tetragonal FrNa<sub>2</sub>AsS<sub>4</sub> in I-42m by r2SCAN → unit-cell parameter a 7.239 Å, lattice constant c 8.911 Å, mass density 3.358 g/cc, average nearest-neighbor distance 2.516 Å